formula  space group  theory  remark  energy of mixing from Li2S and Li2O in the Fm-3m structure [meV/atom]
Li8S3O  Pm-3m  AM05  doubtful: the cell and its end members may not have kept one structure  77.91